Calculated properties

Q: What does DFT (r2SCAN) give for a Zn atom (bonded to 3 O and 1 H; to 4 O without the defect; 1.69 Å from the defect) at interstitial H (charge -1; as H on metal; nearest metals Ga at 1.7 Å, Zn at 1.7 Å, Ga at 2.4 Å, In at 2.9 Å and In at 2.9 Å) in amorphous 3:2:1 indium-gallium-zinc oxide (remark: not checked against measurements; a learned potential made the glass; usually not the lowest form at this charge; without the cell's charged background, about 0.2 eV higher per unit of positive charge; with the core hole its sign may differ)?
A: The initial-state Zn 1s binding-energy shift (relative to its element's mean in the defect-free film) is 0.38 eV and the initial-state Zn 1s binding-energy shift (relative to the same atom without the defect) is 0.18 eV.